{"compound": "tetragonal Fe₄RhPd₄ intermetallic", "space_group": "I4/mmm, tetragonal", "system": "(1 0 0) surface plane, 7.9 Å slab", "method": "PBEsol+DMFT", "largest lasting magnetic moment of any d shell in the paramagnetic regime [μB]": 2.827, "maximum equal-time d-shell moment [μB]": 2.967}